First-principles data

Formula, Symmetry, Method, Formation energy referenced to the F-43m phases of NaSrAs and NaBaAs [meV per atom]
Na4Ba3SrAs4, P-43m, CAM-B3LYP, 5.428